| compound | space group | system | theory | result |
|---|---|---|---|---|
| chromium molybdenum boride CrMoB | P4/nbm, no. 125 | 2/2 superlattice | r²SCAN+rVV10 | formation energy per atom -0.2 eV per atom |
| BeMgCdSSe2 | Pmn2_1, no. 31 | 2/2 superlattice | PET-OMat-S (machine-learned potential) | bulk modulus K 56 GPa |
| AgO | C2/m | - | vdW-DF-C09 | average DOS within approximately ±0.4 eV of the Fermi level 0.494 states/eV per atom |
| Rh3Ir | P63/mmc | - | r2SCAN | formation energy per atom 0.0 eV per atom |